## oxygen vacancy in 2:3:1 amorphous In-Ga-Zn oxide (In:Ga:Zn cation ratio), 174-atom sample no. 6
DD-PBE0 results
remark: a learned potential made the glass; not checked against measurements
depth of the thermodynamic transition level ε(+2/0) below the CBM, using the most stable site for each charge: 0.27 eV

## missing O atom with 2 F atoms added, near the boundary of amorphous HfO2 on amorphous InGaZn4O7, 0.6 Å into the amorphous InGaZn4O7 from interface 1
HISS results
remark: one site in one model; not checked against measurements
energy released on binding 2 free F atoms at constant charge 0: 10.60 eV

## Bi-doped Pbcn Hf0.5Zr0.5O2 (12.5 cat.% Bi) with compensating O vacancies on 3.12% of O sites, stress-free, one quasi-random Hf14Zr14Bi4O62 cell
r²SCAN results
remark: not checked against measurements
shortest axis of the pseudocubic unit cell: 5.004 angstrom
median of the three pseudocubic lattice parameters: 5.255 angstrom
longest edge of the pseudocubic cell: 5.726 angstrom

## isolated neutral Ca–Zr atom pair, lowest electronic state found, relative to the separate atoms
scalar-relativistic CCSD(T) results
remark: not checked against measurements
pair interaction energy at an interatomic distance of 1.5 Å: 18.73 eV
pair interaction energy at an interatomic distance of 1.6 Å: 12.82 eV
pair interaction energy at an interatomic distance of 1.8 Å: 5.954 eV
pair interaction energy at an interatomic distance of 2 Å: 2.799 eV
pair interaction energy at an interatomic distance of 2.6 Å: 0.468 eV

## a-TiO2 with an OH site density of 4.1 sites/nm², reaction MoOF4 → MoOF3* + F*, 1.46 nm² cell
r2SCAN+rVV10 results
remark: not checked against measurements; one patch of a glass that a learned potential made
final-state energy with products adsorbed, relative to reactants at infinite separation: -1.43 eV

## YPdTl (space group P-62m, #189), r2SCAN structure
HSE06 + Boltzmann transport with a constant relaxation time results
remark: the same calculation in r2SCAN missed its lab check on Hall coefficients for a constant mean free path; a component's sign depends on the scattering that is assumed; so anisotropic that a polycrystal's value can lie far from the mean
ordinary low-field Hall coefficient R_H for B ∥ a at 295 K (negative for electrons): 1.82 ×10⁻¹⁰ m³/C
weak-field ordinary Hall constant at 295 K for a c-axis field (positive if hole-like): 15.7 ×10⁻¹⁰ m³/C
direction-averaged ordinary low-field Hall coefficient R_H at 295 K (negative for electrons): 6.46 ×10⁻¹⁰ m³/C

## one Ru atom on free-standing monolayer 1H-MoSe2 with O in place of one Se of the upper face, where it lands from below
r2SCAN+rVV10 results
electrons lost by Ru according to Bader charge analysis: 0.23 e
Hirshfeld spin moment of Ru: 1.33 Bohr magnetons
spin moment of the whole cell (N↑ − N↓): 2 Bohr magnetons
shortest Ru–Se interatomic distance: 2.34 angstrom
shortest Ru–Mo interatomic distance: 2.74 angstrom

## alpha-Al2O3 (space group R-3c), interstitial Cu, in its lowest form at each charge
HSE results
remark: the supercell may bias an open shell's anisotropy; not checked against measurements
E_f(strained) − E_f(unstrained) for q = +2 at E_F = E_VBM, hydrostatic ΔV/V_0 = -1.5%: 294 meV
E_f(strained) − E_f(unstrained) for q = +2 at E_F = E_VBM, hydrostatic ΔV/V_0 = +1.5%: -284 meV
change in defect formation energy at -2% biaxial strain in the (001) plane for charge state +2, with the Fermi level at the VBM: 436 meV
change in defect formation energy at +2% biaxial strain in the (001) plane for charge state +2, with the Fermi level at the VBM: 41 meV
strain-induced shift in formation energy for the lowest-energy defect orientation, uniaxial stress along [100], -1% strain, q = +2, E_F = E_VBM: 56 meV
strain-induced shift in formation energy for the lowest-energy defect orientation, uniaxial stress along [100], +1% strain, q = +2, E_F = E_VBM: -23 meV

## Al(CH3)2Cl2(a) → Al(CH3)Cl2(a) + CH3(a) at the Al-terminated Al3Ta(110) surface
harmonic transition-state theory on r2SCAN+rVV10//rev-vdW-DF2 results
remark: the same calculation in rev-vdW-DF2 missed its lab check on barriers; a lower path, on which other bonds change too, may exist
log10(k_f/s⁻¹) at 200 °C: 0.9
log10(k_f/s⁻¹) at 300 °C: 3.1
log10(k_f/s⁻¹) at 400 °C: 4.6
lg(k_rev/s⁻¹) at 300 °C, site-normalised, unit coverages: -1.6

## gas-phase electron-impact dissociative ionization CHI + e⁻ → I⁺ + CH + 2e⁻
PBE0-D3(BJ)//ωB97X-D3(BJ) results
remark: a ground state's spin is unsure
thermodynamic threshold energy at 0 K: 13.17 eV

## gas-phase reaction In(NH2) → In + NH2
a collision-limit estimate on PBE0-D3(BJ) results
remark: not checked against measurements; spin-orbit coupling is treated only roughly
log10 k_∞ (s⁻¹), upper bound, 200 °C: -16.4
log10 k_∞ (s⁻¹), upper bound, 300 °C: -10.8
log10 k_∞ (s⁻¹), upper bound, 400 °C: -7.0

## reaction tmeda* → CH3N(CH3)CH2CHN(CH3)CH3* + H* on Co(0001), tmeda: tetramethylethylenediamine
rev-vdW-DF2 results
d_TS(C-H), breaking bond: 1.65 angstrom
rigid-slab imaginary frequency at the first-order saddle point, given as a positive number: 797 cm-1
net charge on the adsorbate at the saddle point (Bader partitioning): -0.05 e
ZPE correction to the forward barrier: -0.21 eV

## BH3 adsorbate on a clean TiN(100) substrate, coverage 0.86 per nm², intact
vdW-DF2 results
remark: the same calculation in r2SCAN+rVV10 missed its lab check
energy of adsorption from half an isolated B2H6 molecule: -1.04 eV

## a single Ni adatom on Ru(0001), with a full layer of H in fcc hollows
r2SCAN+rVV10 results
d_min(adatom–H) at the lowest-energy adsorption site: 1.75 angstrom
h_ad at the global-minimum site (zero at the clean surface's outermost atom): 0.88 angstrom
Bader charge in the most favourable adsorption site: 0.28 e
magnitude of the Hirshfeld atomic spin population N↑ − N↓ of the adatom at the minimum-energy site: 0.33 Bohr magnetons

## gas-phase dissociation GaMe2(OPh) → GaMe2 + OPh
B2GP-PLYP-D3(BJ)//ωB97X-D3(BJ) results
remark: not checked against measurements; spin-contaminated
0 K bond dissociation energy: 3.73 eV

## dissociation of aqueous [Ge(C2O4)(OH)2(H2O)2] into H⁺ and [Ge(C2O4)(OH)3(H2O)]⁻, ligand, in any protonation state: oxalate
ωB97M-V/SMD//B3LYP-D4 with 12 explicit outer waters results
remark: this method missed its lab check; the method's mean absolute error on like measurements is 1.6 log units
negative base-10 logarithm of the acid dissociation constant at 25 °C: 1.4
Δ_rG° at 25 °C: 8.0 kJ/mol

## Si0.5Ge0.5(100)-p(2×2) (clean, asymmetric-dimer model), surface Ge atom (bonded to Si and Ge, and to Mo of the adsorbate; 0.5 Å below the adsorbate-free surface's top heavy atom) beside reacted MoO2Cl2 (split into ClMoO2 (on Ge and Si) and Cl (on Si)), coverage 0.82 per nm²
PBEsol ΔSCF on r2SCAN+rVV10 geometries results
remark: its lab check passed, but had no case like this; one random arrangement of the alloy; a 3p hole stands in for the 3d one; other products may be lower
Ge 3d5/2 binding energy (referenced to the vacuum level of the adsorbate-free surface, calibrated to one measured line): 34.34 eV
ΔE_B(Ge 3d5/2) relative to the substrate line: 0.42 eV

## am-InGaZnO4, 12 O atoms (those within 4 Å of the defect) at interstitial H (charge -1; as H on metal; nearest metals Ga at 1.7 Å, Zn at 1.7 Å, Ga at 3.0 Å, In at 3.3 Å and Ga at 3.4 Å)
r²SCAN results
remark: not checked against measurements; a learned potential made the glass; the structure isn't a minimum in HSE06; usually not the lowest form at this charge; without the cell's charged background, about 0.2 eV higher per unit of positive charge
mean initial-state chemical shift in O 1s binding energy with respect to the same sites in the defect-free host: -0.13 eV

## reaction in water in which the HO2⁻ anion oxidizes the Ge–H bond of GeH3-H, 3 further explicit waters, etchant at 1 mol/L, one-step oxidation
LC-ωPBE-D3(BJ)/SMD//B3LYP-D4 results
remark: this method missed its lab check; ωB97M-V's barriers for Ge and SiGe are far above those from measured etch rates
largest free energy barrier at 25 °C measured from the reactants or any preceding minimum: 163.2 kJ/mol
lg(k/s⁻¹) per bond from Eyring theory at 25 °C and c(etchant) = 1 mol/L: -15.8

## the reaction Mo(HI)(NH)I2* → Mo(NH)I2* + HI* on Mo/N-terminated β-Mo2N(001)
optB88-vdW//rev-vdW-DF2 results
remark: this method puts whole depositions too far uphill; a bond is so stretched that an adsorbate may be little more than its pieces; the program warned about an electronic state
reaction energy at infinite separation of the adsorbed species: -0.22 eV

## thermal ALD of TiSi on Si-terminated TiSi(210) (axes b < c < a) from TiCl4, then Si2Cl6, then H2, doses: 10 Pa for 2 s then 100 Pa for 10 s then 100 Pa for 10 s, with 5 s purges
a mean-field microkinetic model on RPBE//rev-vdW-DF2 (worse than guessing on published processes) results
remark: this model missed its lab check; etching; that may be false, as this functional puts deposition too far uphill
net GPC (Si, 400 °C): -1.0 atoms/nm²
net GPC (Ti, 400 °C): -1.0 atoms/nm²

## boron-doped amorphous silica (4 B per 15 Si, Si30B8O72 supercell), one H2 molecule, at one cell's lowest site, centred 2.86 Å from the nearest atom of the undisturbed glass, closest contact H to O 2.61 Å
r2SCAN on r2SCAN+rVV10 geometries results
remark: not checked against measurements; the glass is a bond-switching model
dissolution energy (referenced to the free gas, negative if favorable): -0.03 eV

## Al/Nb-terminated A15 Nb3Al(100) with a flat, clean surface, primitive surface cell
r2SCAN + Boltzmann transport results
remark: this method missed its lab check on pure metals
surface diffuseness 1 − p (0 = fully specular): 0.391
current-direction-averaged slope of film resistivity versus inverse thickness per surface, thick-film limit: 4.61 μΩ cm nm
surface-scattering resistivity × thickness per surface of a thick film, for transport along the more conductive of two perpendicular surface axes: 4.50 μΩ cm nm
excess resistivity–thickness product per surface of a thick film for transport along the more resistive of two orthogonal surface directions: 4.73 μΩ cm nm
degree of diffuse electron scattering 1 - p without relaxation (0 when purely specular): 0.426
excess resistivity × film thickness per surface, thick-film limit, assuming completely diffuse surface scattering: 11.79 μΩ cm nm

## gas-phase reaction HfCp2(NMe2)2 → HfCp2H(NMe2) + MeN=CH2
r2SCAN-D4//PBE0-D3(BJ) results
remark: not checked against measurements
ΔH_rxn at 298 K: 154.4 kJ/mol

## clean W(110), reaction SiMe3* → SiMe2* + Me* (further dissociation; following SiMe3(NMe2) → SiMe3* + NMe2*; the grafted Si is bonded to three W of the surface), 1.13 nm² cell
r2SCAN+rVV10 results
remark: not checked against measurements
activation energy E_a: 0.48 eV
activation energy of the reverse reaction: 0.45 eV

## the gas-phase reaction AsCl3 + HF → AsFCl2 + HCl
PBE0-D3(BJ) results
remark: not checked against measurements; the barrier from the reactants' complex may be much higher
one-step activation enthalpy at 298 K relative to the separated reactants: 96.5 kJ/mol
entropy change from separated reactants to the transition state of one step (298 K, 1 bar): -128 J/(mol K)

## monoclinic HfO2, complex of Ti incorporated on the Hf sublattice and Si incorporated on the Hf sublattice, charge 0, C1 symmetry, local vibrational mode: the 2nd highest of 2, mainly a stretch of O-Si
PBEsol at r2SCAN's lattice results
remark: its lab check passed, but had no case like this; may lie within the host's longitudinal optical band
harmonic frequency: 822 cm-1

## a stack of MoSe2, WSe2 and WSe2 (bottom to top) in AbA BcB CbC stacking, sites lettered from the bottom, anions in capitals, strained to a common lattice
HSE06 on r2SCAN+rVV10 geometries results
remark: not checked against measurements
vacuum-aligned VBM at Γ (upper-side vacuum): -5.327 eV
share of the VBM partial charge density in layer 1 from the bottom: 12 %
share of the VBM partial charge density in layer 2 from the bottom: 61 %
share of the VBM partial charge density in layer 3 from the bottom: 27 %
energy of the conduction band bottom at K with the top-side vacuum level set to zero: -3.825 eV
share of the CBM partial charge density in layer 1 from the bottom: 100 %

## wurtzite ZnO (space group P63mc, #186), complex of an interstitial Li atom and S incorporated on the O sublattice, charge +1, atom: Zn with 3 O at 1.90 to 2.03 Å, 1 S at 2.27 Å and 1 Li at 2.45 Å, 2.3 Å from the defect
r2SCAN ΔSCF results
remark: such values missed their lab check, which had only other elements
Zn 2p core-level binding energy shift from the defect-free crystal: 0.86 eV
Zn 2p BE shift due to initial-state effects, relative to the perfect lattice: 1.25 eV
final-state contribution to the Zn 2p core-level shift relative to the perfect crystal: -0.39 eV

## CHC* on O-precovered Ir(211), 5.5 O nm⁻², 1.09 nm² cell
r2SCAN+rVV10//rev-vdW-DF2 results
remark: the same calculation in rev-vdW-DF2 missed its lab check on clean surfaces
formation energy w.r.t. CH4(g) + H2(g): 2.07 eV
ΔE_ads relative to the clean surface (positive = weaker adsorption): 0.48 eV

## Al(CH3CH(CH2)CH3)2(CH3CH(CH3)O) adsorbed on Al-terminated Al3Ti(110)
optB88-vdW//rev-vdW-DF2 results
remark: the same calculation in rev-vdW-DF2 missed its lab check on binding energies; some starts fell apart, so it may be short-lived
ΔG of adsorption at 200 °C and a pressure of 10 Pa, harmonic adsorbate model: -0.64 eV
ΔG of adsorption at 300 °C and a pressure of 10 Pa, harmonic adsorbate model: -0.34 eV
ΔG of adsorption at 400 °C and a pressure of 10 Pa, harmonic adsorbate model: -0.04 eV

## SiGe (F-43m) with B on 3.12% of the Si sites (7.3×10²⁰ cm⁻³), ordered alloy, periodic array of neutral dopants, at the undoped r2SCAN lattice, no spin-orbit coupling
LAK on r2SCAN geometries results
remark: the same calculation in HSE06 missed its lab check
m*_h,opt: 0.335 mₑ
bare free-carrier plasmon energy: 1.74 eV